DFT results

a free-standing (001) film of 6 cation layers cut from polar orthorhombic (Pca21) Hf0.5Zr0.5O2, polar axis c, Hf and Zr in alternate planes, with 2 H2O taken up on each face per 26 Å² cell, faces named by its polarization as cut | r2SCAN+rVV10 (remark: not checked against measurements; the film left that phase as it relaxed, and what it became depends on the search) | mean bond length ⟨d⟩ between OH and its 2 cation neighbours on the face with negative bound charge 2.10 Å | average net Bader charge of 2-fold cation-coordinated OH at the negative polar surface -0.66 e | d_avg(H2O–cation) for 1-coordinate H2O at the negative polar surface 2.21 Å | ⟨q_Bader⟩ for H2O coordinated by 1 cation on the negative polar face -0.01 e